Simulation summary

According to r2SCAN-L, Rh₃Ta (P6₃/mmc) has a density of states N(E) averaged over approximately E_F ± 0.2 eV of 0.697 states/eV per atom.
At the SG4 level, gallium at the germanium position (5-fold site) in CoGe₃La (I4mm) (1 out of 15) (remark: doubtful: it includes the strain energy of another functional's geometry) shows an energy of substitution of 0.17 eV.
At the vdW-DF3-opt1 level, TiW₇ (P4̄m2) shows a density of states N(E) averaged over approximately E_F ± 0.4 eV of 0.668 states/eV per atom.
At the MACE-MPA-0 (machine-learned potential) level, Cu₃LaPtY₃ (Pmm2) shows a heat of formation of -0.50 eV/atom.